At the optB86b-vdW level, ZrMoGe2Sb2 (P4mm) shows a formation energy per atom of -0.33 eV atom⁻¹.